{"compound": "C4GeSi3", "space_group": "P-4m2, tetragonal", "system": "-3% [001] uniaxial strain", "method": "PET-OMat-S (machine-learned potential)", "energy relative to the unstrained structure [meV/atom]": 8.951, "uniaxial stress σ (positive in tension) [GPa]": -8.547}
{"compound": "As3B4In3P4", "space_group": "R3m, rhombohedral", "method": "optB86b-vdW", "remark": "doubtful: it includes the strain energy of another functional's geometry", "enthalpy of formation [eV/atom]": 0.12}
{"compound": "CaCuPtSi2", "space_group": "I-4m2", "system": "+2.4% biaxial strain in the (001) plane, other dimensions held", "method": "vdW-DF3-opt1", "near-Fermi-level density of states (DOS, window half-width ≈ 0.2 eV) [states/eV per atom]": 0.446, "energy relative to the unstrained structure [meV/atom]": 12.07, "mean in-plane stress (negative in compression) [GPa]": 5.135}
{"compound": "TiTa2Nb2 intermetallic", "space_group": "C2/m, monoclinic", "method": "r2SCAN meta-GGA", "unit cell dimension a [Å]": 13.63, "lattice parameter b [Å]": 4.641, "c-axis length [Å]": 2.852, "ρ_calc [g/cm^3]": 11.08, "average nearest-neighbor distance ⟨dNN⟩ [Å]": 2.814, "angle between the a and c axes of the conventional cell [degrees]": 98.30}
{"compound": "hafnium zirconium tin sulfide HfZrSn2S8", "space_group": "I-4m2, tetragonal", "method": "r²SCAN+SOC", "enthalpy of formation [eV/atom]": -0.98}
{"compound": "CNSi2Ti4", "space_group": "P-3m1, trigonal", "method": "optB86b-vdW", "volume per atom [Å³ per atom]": 12.5}
{"compound": "strontium orthogermanate (Sr2GeO4)", "space_group": "I4/mmm, tetragonal", "system": "biaxially strained by +2% in the (001) plane", "method": "PBEsol+D3(BJ)-ATM", "volume per atom [Å³ per atom]": 13.0}
{"compound": "CuLi", "space_group": "Pm-3m", "system": "on the lattice of PdLi", "method": "MS2", "near-Fermi-level density of states (DOS, window half-width ≈ 0.2 eV) [states/eV per atom]": 0.302, "average band velocity magnitude at EF [10⁵ m/s]": 9.243}
{"compound": "Al4AsP3", "space_group": "Amm2, orthorhombic", "system": "biaxially strained by -4.5% in the (010) plane", "method": "HSE06 hybrid DFT", "theoretical direct gap Eg,dir [eV]": 1.252}
{"compound": "Al2AsIn2P3", "space_group": "R3m, rhombohedral", "system": "+2% [0001] uniaxial strain", "method": "GFN1-xTB (tight binding)", "volume per atom [Å³ per atom]": 23.9}
{"compound": "rubidium indium bismuth iodide RbIn2BiI6", "space_group": "R3, rhombohedral", "method": "r2SCAN meta-GGA", "electron band mass [m0]": 1.48}
{"compound": "barium copper arsenide BaCu4As2", "space_group": "Cmmm, orthorhombic", "system": "biaxially strained by +2.4% in the (100) plane, cell otherwise fixed", "method": "HSE12s+SOC", "near-Fermi-level density of states (DOS, window half-width ≈ 0.2 eV) [states/eV per atom]": 0.273, "mean in-plane stress (negative in compression) [GPa]": 2.957}
{"compound": "AsPSeTe2", "space_group": "C2/m, monoclinic", "method": "PET-OMAD-S+D3(BJ) (machine-learned potential)", "remark": "doubtful: the cell and its end members may not have kept one structure", "excess enthalpy over a mechanical mixture of R-3m Te2As2Se and R-3m Te2P2Se [meV/atom]": 11.99}
{"compound": "silver copper bismuth antimonide Ag4Cu4BiSb3", "space_group": "P-43m, cubic", "method": "r²SCAN-L", "near-Fermi-level density of states (DOS, window half-width ≈ 0.4 eV) [states/eV per atom]": 0.385, "excess enthalpy over a mechanical mixture of F-43m AgCuSb and F-43m AgCuBi [meV/atom]": -0.315}
{"compound": "zinc oxide (ZnO)", "space_group": "P63mc, hexagonal", "system": "biaxially strained by -0.5% in the (11-20) plane", "method": "PET-MAD-S 1.6 (machine-learned potential)", "energy relative to the unstrained structure [meV/atom]": 0.309, "mean in-plane stress (negative in compression) [GPa]": -0.871}
{"compound": "sudovikovite (platinum diselenide)", "system": "+1.5% [11-20] uniaxial strain", "method": "vdW-DF2", "lowest zone-centre optic mode frequency (negative when imaginary) [cm^-1]": 137.2}